MgO (space group Fm-3m), Cl migration by the vacancy mechanism, path: the lowest for long-range travel, on O's site, paired with a vacancy of O, charge +3
functional: r2SCAN
remark: a rival form or path lies close; an unconfirmed saddle; not checked against measurements
ΔVm (> 0 if the migration barrier rises under compression): 4.9 Å^3
lowest slope of migration energy vs. tensile biaxial strain in the (001) plane among hop orientations: -120 meV/%
highest slope of migration energy vs. tensile biaxial strain in the (001) plane among hop orientations: -46 meV/%
lower limit over orientations of the slope of hopping barrier versus tensile strain, uniaxial loading along [110]: -170 meV/%
upper limit over orientations of the slope of hopping barrier versus tensile strain, uniaxial loading along [110]: 56 meV/%

α-Al2O3 (space group R-3c), Br migration by the interstitial mechanism, path: the lowest for long-range travel, charge +1
functional: HSE06
remark: a rival form or path lies close; not checked against measurements
ΔVm (> 0 if the migration barrier rises under compression): -1.0 Å^3
strain derivative of the migration barrier for biaxial strain in the (001) plane (tensile positive): 225 meV/%
lower limit over orientations of the slope of hopping barrier versus tensile strain, uniaxial loading along [100]: 0 meV/%
upper limit over orientations of the slope of hopping barrier versus tensile strain, uniaxial loading along [100]: 225 meV/%